| crystal | symmetry | functional | enthalpy of formation [eV per atom] |
|---|---|---|---|
| rhombohedral FeCo | R-3m, rhombohedral | MACE-MPA-0 (machine-learned potential) | 0.05 |
| Ag3Bi | P-6m2 | PET-OMAD-S (machine-learned potential) | 0.18 |